DFT results

Compound  System  Theory  Remark  O 1s BE shift vs. O bound to C and Ti in TTIP vapor [eV]
hydroxylated monoclinic HfO2 (-111) facet with 2.3 terminal OH and 2.3 μ-OH groups per nm²  O atom (in C6H14O2Ti; bonded to C and Ti) of the adsorbed product of the step O-H* + O-Ti(OiPr)3* → (O)2Ti(OiPr)2* + iPrOH (earlier: Ti(OiPr)4 binds at O-H and loses OiPr as iPrOH), coverage 0.76 per nm²  PBEsol ΔSCF on r2SCAN+rVV10 geometries  not checked against measurements; the product may have lower forms  -0.12